First-principles data

Formula  Symmetry  System  Theory  Formation enthalpy [eV per atom]
Li1 O3 Sc2  #65  -  DFT-r2SCAN  -3.21
Ta3Mo4Re  P4/mmm  -  DFT-r2SCAN  -0.28
BaPb2  P-3m1  -  DFT-r2SCAN  -0.65
C1 Ta1 W1  #157  -  DFT-r2SCAN  -0.38
Au2 In3 Sn1  #115  -  DFT-r2SCAN  -0.26
Bi3 Te4  #166  -  r²SCAN+rVV10  -0.19
Ag6 Cu3 Si2 Zn2  #217  -  DFT-r2SCAN  0.12
cubic nickel diarsenide  -  -  DFT-r2SCAN  -0.26
SrCa2PbTe4  P4/mmm  -  r²SCAN+rVV10  -1.58
O12 Rb2 Se1 W3  #173  -  DFT-r2SCAN  -2.13
B2 Ir2 Ti1  #12  nonmagnetic calculation  DFT-r2SCAN  -0.54
Bi6 Ge17 Mg49 Sb4  #216  -  DFT-r2SCAN  -0.33
Cr1 Ge1 Ta1  #189  -  DFT-r2SCAN  -0.21
Cu1 O2 Rb3  #14  -  r²SCAN+U  -1.18
Ag2 Al2 Mg1 Se5  #4  -  r²SCAN+rVV10  -0.84
Cs2 Ge1 I1 O1 S3 Sb1  #4  -  r²SCAN+rVV10  -1.14